DFT results

Formula, Symmetry, Case, Functional, Result
LiAgCl4, C2/c, -, r2SCAN+D4, net magnetic moment μ 0.00 μB per atom
TlSnBr2F, Imm2, -, HSE06+D3, mean atomic volume 27.3 A^3/atom
GeSiTe3, P-1, -, HSE06 hybrid DFT, theoretical band gap Eg 1.82 eV
TcIr7, Fm-3m, (111) surface, r2SCAN meta-GGA, ΔE_H2O* (r2SCAN) -0.85 eV; ΔE_NH3* (r2SCAN) -1.43 eV; r2SCAN adsorption energy difference (H2O minus NH3) 0.579 eV
Dy3Hg4Cd, R-3m, -, r2SCAN+rVV10, Wulff shape elongation 1; flatness of the minimum-surface-energy crystal shape 1.053; relative area of the most exposed facet family in the Wulff construction 22 %; surface energy weighted by Wulff facet area fractions 1.18 J/m²; E_f of a 5 nm nanoparticle -0.337 eV per atom; equilibrium crystal shape (ECS) sphericity Ψ 0.96
Ca2NdTaO6, Pc, -, r2SCAN meta-GGA, mean atomic volume 13.4 A^3/atom
Zr4Ga3Ge, Pmm2, -, r2SCAN meta-GGA, rigidity modulus 80 GPa; elastic modulus 199 GPa
Zn8GaSi7Sb16, I-4, (100) surface, r2SCAN meta-GGA, surface energy per unit area 0.63 J/m²